Simulation summary

Crystal & System & Theory & Remark & Result \\
\hline
wurtzite GaN with Sb on 25% of the cation sites & stress-free, one quasi-random Ga36Sb12N48 cell, single domain & r2SCAN meta-GGA & not checked against measurements; functionals disagree widely & piezoelectric constant e33 -0.31 C/m² \\
Pca2₁ HfO2 with 12.5% Y on cation sites, compensated by vacancies on 3.12% of O sites & (111) film with εxx = εyy = +2% in the film plane, one quasirandom Hf28Y4O62 supercell, monodomain, index 1 for the long axis, index 3 for the polarization direction relative to fluorite & r2SCAN meta-GGA & not checked against measurements; functionals disagree widely & piezoelectric constant e33 -1.55 C/m² \\
wurtzite ZnO with Sr on 25% of the cation sites & stress-free, one quasi-random Zn36Sr12O48 cell, single domain & HSE06 hybrid DFT & not checked against measurements & piezoelectric constant e33 1.31 C/m²; piezoelectric constant e31 -0.63 C/m²; piezoelectric constant e15 -0.47 C/m²; piezoelectric constant e31,f of a clamped film -1.39 C/m² \\
ZrO2 (polar orthorhombic, No. 29) doped with Y and V on 3.12% and 3.12% of the cation sites respectively & unstressed, one Zr30YVO64 special quasi-random structure, single-domain, long axis labelled 1, positive 3 along the polarization relative to the fluorite parent phase & DFT (PBEsol) & not checked against measurements & piezoelectric constant e33 -1.72 C/m²; piezoelectric constant e31 -2.20 C/m²; piezoelectric constant e32 -2.05 C/m²; piezoelectric constant e15 -0.39 C/m²; piezoelectric constant e24 0.78 C/m² \\
gallium-doped wurtzite AlN (50% of cation sites) & no applied stress, one SQS realization with cell contents Al24Ga24N48, uniformly poled (one domain) & DFT (PBEsol) & not checked against measurements & piezoelectric constant e33 1.09 C/m²; piezoelectric constant e31 -0.52 C/m²; piezoelectric constant e15 -0.34 C/m²; piezoelectric constant e31,f of a clamped film -0.81 C/m² \\
Pca2₁ HfO2 with 6.25% Lu on cation sites, compensated by vacancies on 1.56% of O sites & unstressed, one Hf30Lu2O63 special quasi-random structure, single-domain, long axis labelled 1, positive 3 along the polarization relative to the fluorite parent phase & HSE06 hybrid DFT & not checked against measurements & piezoelectric constant e33 -1.16 C/m²; piezoelectric constant e31 -1.60 C/m²; piezoelectric constant e32 -1.30 C/m²; piezoelectric constant e15 -0.26 C/m²; piezoelectric constant e24 0.52 C/m² \\
wurtzite GaN alloyed with Li and Nb at 4.17% and 4.17% of the cation sites, respectively & no applied stress, one SQS realization with cell contents Ga44Li2Nb2N48, uniformly poled (one domain) & DFT-LDA & not checked against measurements & piezoelectric constant e33 0.92 C/m²; piezoelectric constant e31 -0.44 C/m²; piezoelectric constant e15 -0.29 C/m²; piezoelectric constant e31,f of a clamped film -0.70 C/m² \\
ytterbium-doped wurtzite AlN (16.7% of cation sites) & no applied stress, one SQS realization with cell contents Al40Yb8N48, uniformly poled (one domain) & HSE06 hybrid DFT & not checked against measurements & piezoelectric constant e33 1.88 C/m²; piezoelectric constant e31 -0.72 C/m²; piezoelectric constant e15 -0.33 C/m²; piezoelectric constant e31,f of a clamped film -1.52 C/m² \\
Hf0.5Zr0.5O2, polar orthorhombic Pca21 structure, O sublattice 1.56% vacant with no charge compensation & (001) film with εxx = εyy = -2% in the film plane, one quasirandom Hf16Zr16O63 supercell, monodomain, index 1 for the long axis, index 3 for the polarization direction relative to fluorite & r²SCAN+rVV10 & not checked against measurements & piezoelectric constant e33 -1.10 C/m²; piezoelectric constant e31 -0.87 C/m²; piezoelectric constant e32 -1.70 C/m²; piezoelectric constant e15 -0.04 C/m²; piezoelectric constant e24 0.81 C/m² \\
polar orthorhombic (Pca21) HfO2 with Ba on 3.12% of the cation sites and compensating vacancies on 1.56% of the O sites & (111) film at +1% biaxial strain, one quasi-random Hf31BaO63 cell, single domain, axis 1 the long one and 3 along the polarization as counted from fluorite & DFT-LDA & not checked against measurements & piezoelectric constant e33 -1.39 C/m²; piezoelectric constant e31 -1.47 C/m²; piezoelectric constant e32 -1.51 C/m²; piezoelectric constant e15 -0.23 C/m²; piezoelectric constant e24 0.61 C/m² \\
yttrium-doped wurtzite AlN (8.33% of cation sites) & (0001) layer biaxially strained by -1%, one quasi-random Al44Y4N48 structure, one polar domain & DFT (PBEsol) & not checked against measurements & piezoelectric constant e33 1.59 C/m²; piezoelectric constant e31 -0.75 C/m²; piezoelectric constant e15 -0.44 C/m²; piezoelectric constant e31,f of a clamped film -1.33 C/m² \\
wurtzite Al0.67Sc0.33N alloyed with Ca and Ti at 2.08% and 2.08% of the cation sites, respectively & no applied stress, one SQS realization with cell contents Al30Sc16TiCaN48, uniformly poled (one domain) & DFT-LDA & not checked against measurements & piezoelectric constant e33 2.99 C/m²; piezoelectric constant e31 -0.78 C/m²; piezoelectric constant e15 -0.26 C/m²; piezoelectric constant e31,f of a clamped film -3.19 C/m² \\